Simulation summary

1. Pd on Ta's site in amorphous Ru50Ta50, mean over sites: PBEsol on r²SCAN geometries (remark: not checked against measurements; a learned potential made the glass; only 2 sites gave a value) ΔE_sub, reference: bulk Pd, bulk Ta 0.18 eV
2. Sn in place of one Rh atom 3.3 Å below the Si-terminated MnP-type RhSi(011) surface, axes b < a < c: RPBE on rescaled rev-vdW-DF2 geometries (remark: the same calculation in rev-vdW-DF2 missed its lab check on pure metals; a whole plane shifted sideways, so it may depend on the slab's size) energy change on replacing one rhodium atom with tin (source: solid α-tin, sink: solid rhodium) 2.99 eV
3. single Hf-for-Ir substitution 0.6 Å under the terminating Si plane of IrSi(011), b < a < c setting, Hf relaxes off-site: rev-vdW-DF2 (remark: this method missed its lab check on pure metals) substitution energy E_sub (Hf on the Ir site, elemental solid reference states) 0.15 eV
4. substitutional Si on the Ni site 0.5 Å beneath the Ni/Si-terminated (111) surface of NiSi, axes chosen so that b < a < c: RPBE on rescaled rev-vdW-DF2 geometries (remark: the same calculation in rev-vdW-DF2 missed its lab check on pure metals; a host atom moved far off its site) energy to replace one nickel atom with silicon, using solid silicon and ferromagnetic solid nickel as reservoirs 0.86 eV, E_seg (vs. equivalent site 4.0 Å deep, negative when this site is preferred) -1.41 eV
5. Zn in place of one Rh atom 2.2 Å below the Rh(111) surface: rev-vdW-DF2 (remark: this method missed its lab check on pure metals) substitution energy E_sub (Zn on the Rh site, elemental solid reference states) -0.53 eV, E_seg (vs. equivalent site 4.3 Å deep, negative when this site is preferred) -0.30 eV
6. Ir substituting for one Si atom at a depth of 4.4 Å in Si-terminated C54 TiSi2(111), axis convention a < b < c: RPBE on rescaled rev-vdW-DF2 geometries (remark: the same calculation in rev-vdW-DF2 missed its lab check on pure metals; the clean surface is partly reconstructed) substitution energy E_sub (Ir on the Si site, elemental solid reference states) 0.44 eV
7. Na on Ti's site in amorphous TiSi, mean over sites: PBEsol on r²SCAN geometries (remark: not checked against measurements; a learned potential made the glass) ΔE_sub, reference: bulk Na, bulk Ti 2.48 eV
8. one Zr atom filling a single Sc vacancy 4.9 Å beneath the Al/Sc-terminated (111) facet of Al3Sc: rev-vdW-DF2 (remark: this method missed its lab check on pure metals) substitution energy E_sub (Zr on the Sc site, elemental solid reference states) -0.17 eV